Mg2MnSe3 (Imm2) | DFT-LDA (remark: doubtful) | hole eff. mass (directional harmonic avg.): 0.425 m_e